Simulation summary

When the gas-phase reaction C6H5NH2 + cyclo[CH2SiH2CH2SiH2] → C6H5NHSiH2CH2SiH2CH3 (second reactant: a molecular model of a carbosilane ring of two Si; surface modeled: a low-k organosilicate) is calculated with ωB97X-D3(BJ), the Hirshfeld charge on the Si at the reaction site in the product is 0.37 e.

When the gas-phase insertion SiH2I2 + SiH2 → SiH2ISiH2I is calculated with ωB97X-D3(BJ), the Hirshfeld charge on the Si at the reaction site in the product is 0.19 e.

When the gas-phase reaction HN(CH3)2 + Si(O)(OSiH3)2 → Si(OH)(OSiH3)2(N(CH3)2) (second reactant: a molecular model of a silanone, which is an Si=O; surface modeled: silica) is calculated with ωB97X-D3(BJ), the Hirshfeld charge on the Si at the reaction site in the product is 0.56 e.

When the gas-phase reaction HCl + cyclo[OSiH2OSiH2OSiH2OSiH2] → HOSiH2OSiH2OSiH2OSiH2Cl (second reactant: a molecular model of a siloxane ring of four Si; surface modeled: silica) is calculated with ωB97X-D3(BJ), the Hirshfeld charge on the Si at the reaction site in the product is 0.42 e.

We ran ωB97X-D3(BJ) on the gas-phase reaction H2O + cyclo[OSiH2OSiH2OSiH2OSiH2] → HOSiH2OSiH2OSiH2OSiH2OH (second reactant: a molecular model of a siloxane ring of four Si; surface modeled: silica) and found that its Hirshfeld charge on the Si at the reaction site in the product is 0.49 e.